Simulation summary

Crystal; Space group; Functional; Result
Y5Au4In; P4/mmm; r²SCAN; "average Bader volume per Y atom 16.1 Å^3; average Bader volume per Au atom 30.9 Å^3; average Bader volume per In atom 33.8 Å^3"
BaCaMnS3; Cmcm; r2SCAN+rVV10; "distance between the nearest manganese and sulfur atoms 2.35 Å; distance between the nearest calcium and sulfur atoms 2.78 Å; distance between the nearest barium and sulfur atoms 3.21 Å"